When SnGe3O8 in P2 (+2% uniaxial strain along [001], other dimensions held) is calculated with r2SCAN (remark: doubtful), the reciprocal of the direction-averaged inverse hole effective mass is 2.025 mₑ.
We ran HSE06@PBE on Ta3N5 in Imm2 (+1.5% biaxial strain in the (001) plane) and found that its theoretical min. direct gap is 2.625 eV.
We ran r2SCAN on Pb2ZrTiO6 in R3m, no. 160 (remark: doubtful: it includes the strain energy of another functional's geometry) and found that its ΔEf is -2.68 eV per atom.
We ran rSCAN on 2H-ZnS and found that its theoretical min. direct gap is 2.705 eV. Experimentally, it has a band gap of 3.91 eV (2H, 2 K, gap at Gamma).
When ZnGeN2 in R-3m, no. 166 is calculated with PBE, the a-axis lattice constant is 2.991 Å, the length of lattice vector c is 15.28 Å, the calculated density is 6.987 g/cm3 and the avg. NN distance rNN is 2.102 Å.
We ran PBE on Ga3PAs2 in P3m1 (+2.25% shear strain between [0001] and [1-100]) and found that its reciprocal of the direction-averaged inverse hole effective mass is 0.090 mₑ, its E_strain is 1.389 meV/atom and its shear stress is 0.863 GPa.
We ran optB88-vdW on WSeTe in Pm, no. 6 (+1% biaxial strain in the (001) plane) and found that its mean density of states in a window of roughly ±0.4 eV centred on EF is 0.298 states/eV per atom, its E_strain is 3.092 meV/atom and its direction-averaged in-plane stress σip (positive for tension) is 1.745 GPa.
When PdAu in R-3m, no. 166 (+1.2% biaxial strain in the (10-10) plane) is calculated with PET-MAD-S 1.6 (machine-learned potential), the E_strain is 1.924 meV/atom and the direction-averaged in-plane stress σip (positive for tension) is 1.609 GPa.
We ran GFN1-xTB (tight binding) on W2Mo2Se7Te in P3m1, no. 156 (-4.5% biaxial strain in the (0001) plane) and found that its average volume per atom is 17.7 Å³/atom.
When Ge3N4 in I-43d is calculated with PBEsol, the total (electronic + ionic) dielectric constant is 12.3. Experiment gives Ge3N4 (phase not stated) a static permittivity of 6.5 (film).
When AlB6Sb7 in Fmm2, no. 42 is calculated with vdW-DF (remark: doubtful: it includes the strain energy of another functional's geometry), the ΔEf is 0.83 eV per atom.
We ran PBE+D3(BJ) on VSn2S6 in P-3m1 (-1% uniaxial strain along [11-20]) and found that its theoretical bandgap is 0.00 eV.